Simulation summary

- ordered In0.75Ga0.25Te0.5Se0.5 (P3m1), V_Ga^{0} (site 1 of 2), supercell size: 48 atoms: HSE06+D3(BJ) calculated widest gap near the Fermi level 0.273 eV, calculated gap between filled and empty levels 0.000 eV, net spin moment of the cell 0.997 μB, largest spin moment on one atom 0.116 μB
- K2Pb2O3 (I213), Bi_Pb, 1 of 8 replaced: DFT (r2SCAN) (remark: doubtful) calculated widest gap near the Fermi level 1.531 eV